Calculated properties

* cobalt monoarsenide (CoAs) (space group Pnma, no. 62), (001) surface, film thickness 8.8 Å: DFT-LDA density of states N(E) averaged over approximately E_F ± 0.2 eV 0.570 states/eV per atom, largest atomic spin magnetic moment 0.002 Bohr magnetons
* MAX-phase Ta2GaC, B replacing C, 1 of 8 replaced: WC density of states N(E) averaged over approximately E_F ± 0.4 eV 0.340 states/eV per atom
* Hf2ZrS6, neutral S vacancy (next to 2 Hf and 1 Zr) in a sheet, 27-atom cell: HSEsol (remark: doubtful) ionisation energy 5.11 eV
* beta-trisilicon tetranitride, (0001) surface, film thickness 7.3 Å: r2SCAN+rVV10 ionisation energy 6.02 eV
* Hf5C2N3 (space group C2/m, no. 12), Se replacing N (site 2 of 2), 1 of 9 replaced: DFT (PBE) lattice constant a 5.695 angstrom, length of lattice vector b 3.286 angstrom, unit cell dimension c 13.56 angstrom, avg. dopant–NN distance (6 neighbors) 2.565 angstrom, per-atom volume change ΔV/V_0 4.405 %
* ThCu2Si2 (space group P4/nmm, no. 129): DFT (PBEsol) V/N 16.2 A^3/atom
* AuBi2 (space group Fm-3m, no. 225), (111) surface, film thickness 4.1 Å: PW91 (remark: doubtful: it includes the strain energy of another functional's geometry) surface formation energy 0.35 J m-2
* B20 nickel monosilicide, (001) surface, film thickness 4.5 Å: vdW-DF-cx (remark: doubtful: it includes the strain energy of another functional's geometry) surface formation energy 1.49 J m-2
* Ga3AlAs4 (space group Cm, no. 8): AM05 (remark: doubtful: it includes the strain energy of another functional's geometry) enthalpy of formation -0.36 eV per atom
* InAl4P3As2 (space group R3m, no. 160), neutral vacant Al site (site 1 of 4), 40-atom host supercell: revTPSS (remark: doubtful: the moment doesn't fit the electron count, so bands are partly filled on this k-mesh) total magnetic moment per cell 1.222 Bohr magnetons, largest atomic spin magnetic moment 0.138 Bohr magnetons
* In3AlP2Sb2 (space group R3m), neutral In vacancy (next to 1 P and 3 Sb), 32-atom cell: DFT (PBEsol) (remark: doubtful: the moment doesn't fit the electron count, so bands are partly filled on this k-mesh) total magnetic moment per cell 0.585 Bohr magnetons, largest atomic spin magnetic moment 0.041 Bohr magnetons
* Sc2Se2Te (space group R3m, no. 160), neutral vacant Se site (3-fold site), 35-atom supercell at -1% equibiaxial strain parallel to (0001), pure elements as reservoirs: PBE+D3(BJ) (remark: doubtful) defect formation enthalpy ΔH_f 3.51 eV